According to r2SCAN+rVV10, trigonal ZrSnSe4 (P-3m1, #164) has a formation energy of -1.01 eV per atom.
According to r2SCAN, the (221) surface of ThBi (Pm-3m) has a work function of 3.50 eV.
According to TASK, monoclinic Ti2Sn3O10 (P2_1, #4) has a calculated excess of the least direct gap over the band gap in TASK of 0.00 eV.
According to HSE06, trigonal praseodymium oxysulphide (P-3m1, #164) (remark: with a line 71% as strong at 108 cm⁻¹) has a strongest Raman line above 50 cm⁻¹ in HSE06 of 399 cm⁻¹.
According to r2SCAN, orthorhombic MgBe2Se3 (Cmc2_1, #36) has a shear modulus of 36 GPa and a Young's modulus of 91 GPa.
According to Boltzmann equation in r2SCAN+rVV10, Ag2MgSiTe4 (I-4) (temperature: 300) has a mean lattice thermal conductivity in r2SCAN with dispersion forces at 300 K of 0.826 W/(m K), a lattice thermal conductivity in its worst direction at 300 K by the Boltzmann equation in r2SCAN of 0.76 W/(m K), a ratio of the best direction's lattice thermal conductivity to the worst's at 300 K by the Boltzmann equation in r2SCAN of 1.12, a mean width of the phonons, as a share of their frequency, at 300 K by the Boltzmann equation in r2SCAN of 4.10 % and a share of the lattice thermal conductivity that is tunnelling between modes at 300 K by the Boltzmann equation in r2SCAN of 11.10 %.
At the r2SCAN level, LiRa3Ti5Ta3O21 (Cmc21) shows a shear modulus of 87 GPa and a Young's modulus of 221 GPa.
According to r2SCAN+U, triclinic copper divanadate (P-1, #2) has a free path beyond which half of the heat is carried at 300 K by the Boltzmann equation in r2SCAN+U of 24.4 nm and a share of the heat-carrying phonons' scattering that is by four-phonon collisions at 300 K by the Boltzmann equation in r2SCAN+U of 16.4 %.
According to r2SCAN+U, triclinic Sr6MnSc(BO3)6 (P-1, #2) has a density of 4.24 g/cm³ and an energy above competing phases of -2 meV/atom.
At the r2SCAN level, monoclinic BeSiAsP (Cc, #9) shows a formation energy of -0.37 eV per atom.
According to HSE06, Lu2UO6 (Immm) has a formation energy of -3.55 eV per atom.
At the r2SCANh level, cubic barium indium niobate (Fm-3m, #225) (remark: without LO-TO splitting) shows a highest zone-center phonon of 813 cm⁻¹.